crystal  space group  system  theory  remark  result
phosphorus–scandium neutral-atom pair in isolation  -  most stable electronic state found, plus sign indicates excess positive charge on the Sc side  scalar-relativistic r²SCAN  -  dipole moment at R = 0.45 Å 5.33 D; dipole moment at R = 0.5 Å 5.47 D; dipole moment at R = 0.6 Å 5.11 D; dipole moment at R = 0.7 Å 3.13 D; dipole moment at R = 0.8 Å 2.99 D; dipole moment at R = 0.9 Å 2.43 D
CdTe  F-43m  interstitial sodium at a coherent (111) twin boundary, rotational twin, charge state +1  DFT-r2SCAN  -  net atomic charge of Na from Bader analysis, lowest-energy site in the fault 0.84 e; d_min(Na–X) at the minimum-energy site in the fault, X = any neighbouring atom 3.138 Å; net atomic charge of Na from Bader analysis, far from the fault 0.83 e; nearest-neighbor distance of Na far from the fault 3.076 Å
amorphous In-Ga-Zn oxide (In:Ga:Zn = 4:2:3)  -  O atom (neighbours Ga at 1.82 Å (which has 4 O), In at 2.06 Å (5 O), Zn at 2.11 Å (5 O)), defect-free, quenched sample 6  DFT-r2SCAN  not checked against measurements; a learned potential made the glass  ΔE_B(O 1s, initial state) with respect to the pristine-film O average -0.46 eV
wurtzite GaN  -  gallium–nitrogen divacancy (V_Ga–V_N), charge -1, spin 1/2, about C1 symmetry, nucleus: Ga with 4 N at 1.92 to 1.96 Å, 1.92 Å from the atom with the most spin, the higher in isotropic coupling's size of 2 such  DFT-HSE06  the isotropic part lacks core polarization  ⁶⁹Ga isotropic hyperfine coupling -101 MHz; Ga-69 dipolar hyperfine constant A_dip (A∥ = A_iso + 2A_dip) 1.11 MHz